Simulation summary

Task: estimate the DFT-r2SCAN result for trigonal CaAl2Si2 (P-3m1, #164).
Answer: magnetic moment per atom 0.0 μB/atom